Calculated properties

r²SCAN with spin–orbit coupling gives holes in Sn2Be2AsP3 in No. 5 (remark: The undoped crystal's own electrons and holes change the coefficient by 10 μV/K or more up to 10¹⁸ per cm³ at 900 K, and the second set's often at heavier doping and lower temperature too. Those values hang on the gap, and on giving electrons and holes the same relaxation time. r2SCAN usually makes a gap too narrow. HSE06 gives these bands a gap of 1.44 eV) a Seebeck coefficient at 300 K (doping 1e+18 per cm³) of 390 μV/K, a Seebeck coefficient at 300 K (doping 1e+19 per cm³) of 213 μV/K, a Seebeck coefficient at 300 K (doping 1e+20 per cm³) of 101 μV/K and a Seebeck coefficient at 300 K (doping 1e+21 per cm³) of 40 μV/K.
r²SCAN with spin–orbit coupling predicts that holes in Bi4Ca3Ba2 in No. 14 (remark: The undoped crystal's own electrons and holes change the coefficient by 10 μV/K or more up to 10¹⁸ per cm³ at 300 K, up to 10¹⁹ at 600 K and up to 10²⁰ at 900 K, and the second set's often at heavier doping and lower temperature too. Those values hang on the gap, and on giving electrons and holes the same relaxation time. r2SCAN usually makes a gap too narrow. HSE06 gives these bands a gap of 0.31 eV) has a Seebeck coefficient at 900 K (doping 1e+18 per cm³) of 113 μV/K, a Seebeck coefficient at 900 K (doping 1e+19 per cm³) of 121 μV/K, a Seebeck coefficient at 900 K (doping 1e+20 per cm³) of 154 μV/K and a Seebeck coefficient at 900 K (doping 1e+21 per cm³) of 46 μV/K.